Computed values

| formula | symmetry | case | method | remark | result |
|---|---|---|---|---|---|
| the gas-phase dissociative electron attachment e⁻ + Sn(SiCl3)Cl3 → SnCl3⁻ + SiCl3 | - | - | r2SCAN-D4//ωB97X-D3(BJ) | not checked against measurements | E_th (thermochemical, 0 K) -1.63 eV |
| solid Ru(C5H4Me)(CO)2Cl | - | molecular crystal in the P21/c structure, primitive cell of 4 formula units | r2SCAN+rVV10//rev-vdW-DF2 | the same calculation in rev-vdW-DF2 missed its lab check on differences between like compounds; melting and decomposition are ignored | log10 of the vapor pressure in Pa at 25 °C -2.6; log10 of the vapor pressure in Pa at 50 °C -1.2; log10 of the vapor pressure in Pa at 100 °C 1.0; log10 of the vapor pressure in Pa at 150 °C 2.7; temperature giving 1 Torr saturation vapor pressure over the solid 404 K |
| gas-phase reaction Mo(cyclo[CH2CHCHCHCHCHCH])(CO)2 + C6H5OH → MoH(cyclo[CH2CHCHCHCHCHCH])(OC6H5)(CO)2 | - | second reactant: a molecular model of a phenolic hydroxyl; surface modeled: an oxidised carbon mask, or a resist | ωB97M-V//ωB97X-D3(BJ) | - | transmission coefficient κ (Eckart tunneling, highest TS, 100 °C) 1.2; transmission coefficient κ (Eckart tunneling, highest TS, 200 °C) 1.1; transmission coefficient κ (Eckart tunneling, highest TS, 300 °C) 1.1; transmission coefficient κ (Eckart tunneling, highest TS, 400 °C) 1 |
| ZrO2:Gd (Pca2₁, 12.5% cation-site substitution, 3.12% of O sites vacant for charge balance) | - | (001) layer biaxially strained by 0%, one Zr28Gd4O62 quasirandom cell, no configurational averaging | PBEsol | not checked against measurements; a more distorted form of the stress-free polar phase is lower | average clamped static dielectric constant 27.6; ε_⊥ (static, normal to the film plane, fixed strain) 33.0; direction-averaged optical permittivity 5.31; ε_aa(0) at fixed strain, a being the long axis 22.0; clamped static relative permittivity along b 27.9; ε_c at fixed strain (static, polar axis) 33.0 |
| TiN(100) (bare) vs. a-Si3N4 (NH2: 4.3 nm⁻², NH: 4.3 nm⁻²) | - | initial uptake of RuO4 after the inhibitor 1,2,4-triazole (100 Pa; a layer with a one-molecule gap in each cell wherever it stays), 10 Pa precursor partial pressure | transition-state theory on optB88-vdW//r2SCAN+rVV10 (no better than guessing on published processes) | r2SCAN+rVV10 missed its lab check on sticking probabilities; first steps on ideal surfaces, not a film's selectivity; one patch of a glass that a learned potential made; the slab has a lower form; this approach missed its lab check on selectivity; uptake on TiN(100) may be too high | orders of magnitude in uptake-rate ratio, TiN(100) over Si3N4, at 150 °C 7.9; orders of magnitude in uptake-rate ratio, TiN(100) over Si3N4, at 250 °C 7.3; orders of magnitude in uptake-rate ratio, TiN(100) over Si3N4, at 350 °C 7.7 |
| wurtzite AlN with Ga on 16.7% of the cation sites and Lu on 16.7% of the cation sites | - | stress-free, one quasi-random Al32Ga8Lu8N48 cell | r2SCAN+rVV10 | - | Bader charge of Al (average) 2.49 e; Bader charge of Ga (average) 1.63 e; Bader charge of Lu (average) 1.93 e; Bader charge of N (average) -2.26 e |
| layered hexagonal GaN co-doped with 12.5 cat% Mg and 12.5 cat% Zr, held flat | - | fully relaxed, single Ga36Mg6Zr6N48 SQS | PBEsol | not checked against measurements | lattice constant a 3.401 Å; c lattice parameter 4.640 Å |
| monoclinic HfO2(-111) with hydroxyl coverages of 2.3 OH/nm² (terminal) and 2.3 OH/nm² (bridging) | - | reaction O-H* + Ru(EtCp)2 → O-Ru(EtCp)* + EtCpH (first ligand exchange), surface cell area 1.31 nm² | r2SCAN+rVV10 | the reference surface relaxed to a lower form | Bader charge on the reacting O atom in the transition state -1.29 e; Bader charge on the reacting H atom in the transition state 0.15 e; Bader charge on the reacting Ru atom in the transition state 0.77 e |
| Co3Si | P6_3/mmc, no. 194 | - | rev-vdW-DF2 | - | heat of formation at 298 K from harmonic phonons -0.265 eV per atom |
| adsorbate-free Mo(110) | - | surface Mo atom (bonded to 10 Mo, and to C of the adsorbate; level with the adsorbate-free surface's top heavy atom) beside intact adsorbed CF3COOH, θ = 0.89 nm⁻² | PBEsol ΔSCF on r2SCAN+rVV10 geometries | its lab check passed, but had no case like this | Mo 3d5/2 core-level binding energy relative to E_F (calibrated against one experimental peak) 227.57 eV; Mo 3d5/2 BE shift from the substrate signal -0.33 eV |
| gaseous LaCp2⁻ | - | singlet, anion of: bis(cyclopentadienyl)lanthanum | ωB97X-D3(BJ) | a ground state's spin is unsure | q_Hirshfeld(La) -0.07 e; q_Hirshfeld per Cp ligand -0.46 e |
| polar orthorhombic (Pca21) HfO2 with Ti on 12.5% of the cation sites | - | fully relaxed, single Hf28Ti4O64 SQS | r²SCAN | not checked against measurements | lattice constant a 5.239 Å; lattice parameter b 4.990 Å; c lattice parameter 5.034 Å |